First-principles data

otherwise H-covered Si(110), reaction GeH3CH3(g) → GeH2CH3* + H* (dissociative adsorption) at two bonded surface atoms (bare Si and bare Si), 1.25 nm² cell by r2SCAN+rVV10 -> Ge-Si internuclear distance across the new bond in the optimized product structure 2.41 Å, H-Si internuclear distance across the new bond in the optimized product structure 1.50 Å